Simulation summary

When Al2Ga2AsSb3 [Cm, No. 8] is calculated with r²SCAN+rVV10 (remark: doubtful: it includes the strain energy of another functional's geometry), the formation energy is -0.27 eV per atom.
Experiment gives MoC (P-6m2) a formation enthalpy of -8.4 kJ/mol, or -0.0435 eV/atom (simple hexagonal, 298 K). We ran PET-OMAD-S (machine-learned potential) on gamma-molybdenum monocarbide and found that its formation energy is -0.22 eV per atom.
When WS2 (C7, P63/mmc) is measured, the formation enthalpy is -259.4 kJ/mol, or -0.8962 eV/atom (298.15 K). We ran SevenNet-l3i5 (machine-learned potential) on 3R-tungsten disulphide (remark: doubtful: it includes the strain energy of another functional's geometry) and found that its formation energy is -0.81 eV per atom.
When the (11-20) face of titanium aluminide (TiAl) [P-6m2, No. 187] (7.2 Å film) is calculated with GGA-PBE, the work function is 3.38 eV.
We ran r²SCAN on the (11-20) surface of ZrTi3N4 [R-3m] (7.7 Å film) (remark: doubtful: it includes the strain energy of another functional's geometry) and found that its surface energy is 2.81 J/m².
We ran GGA-PBEsol on P substituting for N (PN) (next to 3 Cr and 3 W) in CrMoW2N4 [P-3m1, No. 164] (1 in 16) (remark: doubtful) and found that its lattice constant a is 2.854 Å, its lattice constant c is 11.15 Å, its mean distance from the doped site to its 6 nearest neighbours is 2.283 Å and its change in volume per atom is 3.309 %.
When In6Sb2AsP3 [P31m, No. 157] is calculated with GGA-PBE, the formation energy is -0.15 eV per atom.
We ran rigid-ion Morse (force field) on Sn3Sr2BaO9 [P-3m1, No. 164] and found that its shear modulus (Hill average) is 92.13 GPa, its Young's modulus (Hill average) is 230.6 GPa, its highest zone-centre vibration of the computed cell is 828.9 cm⁻¹, its Poisson's ratio (Hill average) is 0.251, its longitudinal speed of sound in a polycrystal is 6.490 km/s and its transverse speed of sound in a polycrystal is 3.740 km/s.